Computed values

monoclinic ZrO2 in P21/c, Ge on Zr's site next to Mg on Zr's site, charge -1, spin 1/2, about C1 symmetry, nucleus: Ge with 6 O at 1.85 to 2.04 Å, part of the defect, 1.85 Å from the atom with the most spin
functional: DD-PBE0 on HSE06 geometries
remark: this charge is never the stable one
⁷³Ge NQCC (eQV_zz/h): 9.36 MHz
net spin within the atom's Voronoi cell: -0.005 electrons

argutite (germanium oxide), point defect Os_{Ge}, charge 0, spin 1, about D2h symmetry, nucleus: Ge with 6 O at 1.86 to 1.93 Å, 2.93 Å from the atom with the most spin, mean of 2 alike
functional: DD-PBE0 on HSE06 geometries
⁷³Ge NQCC (eQV_zz/h): -25.0 MHz
net spin within the atom's Voronoi cell: -0.002 electrons

bixbyite indium sesquioxide in #206, (Zn_{In}–Ge_{In}) defect complex, charge +1, spin 1/2, on the In site with 6 O at a mean 2.18 Å and the In site with 6 O at a mean 2.19 Å, about C1 symmetry, nucleus: Ge with 6 O at 1.89 to 1.98 Å, part of the defect, 5.23 Å from the atom with the most spin
functional: r2SCAN on HSE06 geometries
remark: a lower, rearranged state exists; the sign means little, as η is near 1
⁷³Ge NQCC (eQV_zz/h): -12.1 MHz

α-quartz silicon(IV) oxide in #154, (Cuᵢ–Ge_{Si}) defect complex, charge +2, spin 1/2, about C1 symmetry, nucleus: Ge with 4 O at 1.68 to 1.81 Å, part of the defect, 2.84 Å from the atom with the most spin
functional: PBEsol on HSE06 geometries
⁷³Ge NQCC (eQV_zz/h): -47.0 MHz
net spin within the atom's Voronoi cell: 0.000 electrons